Computed values

crystal, system, functional, remark, result
the gas-phase protolysis MoCl4 + N2H4 → Mo(NH2NH)Cl3 + HCl, -, r2SCAN-D4//ωB97X-D3(BJ), the same calculation in ωB97M-V missed its lab check on transition metals' reaction enthalpies, ΔH of reaction at 298 K -7.4 kJ mol⁻¹
gas-phase silylation reaction TaI5 + SiH4 → Ta(SiH3)I4 + HI, -, CCSD(T)//ωB97X-D3(BJ), not checked against measurements, ΔH of reaction at 298 K 102.5 kJ mol⁻¹
the gas-phase ligand exchange ScBr3 + SiH2Cl2 → ScBr2Cl + SiH2BrCl, -, PW6B95-D3(BJ)//ωB97X-D3(BJ), not checked against measurements, ΔH of reaction at 298 K 6.1 kJ mol⁻¹
gas-phase reaction Al(hfac)Cl2 → AlCl2 + hfac, hfac: hexafluoroacetylacetonate, r2SCAN-D4//PBE0-D3(BJ), not checked against measurements, molar reaction enthalpy at 298 K 562.2 kJ mol⁻¹
insertion reaction RhCl(CO)2 + SiH2 → Rh(SiH2Cl)(CO)2 in the gas phase, -, r2SCAN-D4//ωB97X-D3(BJ), the same calculation in ωB97M-V missed its lab check on transition metals' reaction enthalpies; the bond is only partly broken in the product, ΔH of reaction at 298 K -319.3 kJ mol⁻¹
gas-phase reaction HfCpCl3 + SiH(NH2)3 → HfHCpCl2 + SiCl(NH2)3, second reactant: a molecular model of a hydride on nitride; surface modeled: silicon nitride, r2SCAN-D4//ωB97X-D3(BJ), not checked against measurements, ΔH of reaction at 298 K 76.5 kJ mol⁻¹
the gas-phase reaction SiCl3(CH2CH2CH3) + Si(O)(OSiH3)2 → SiCl(OSiH3)2(OSiCl2(CH2CH2CH3)), "second reactant: a molecular model of a silanone, which is an Si=O; surface modeled: silica", r2SCAN-D4//ωB97X-D3(BJ), not checked against measurements, ΔH of reaction at 298 K -318.8 kJ mol⁻¹
gas-phase reaction BBr3 + HI → BBr2I + HBr, -, CCSD(T)//ωB97X-D3(BJ), -, ΔH of reaction at 298 K 13.1 kJ mol⁻¹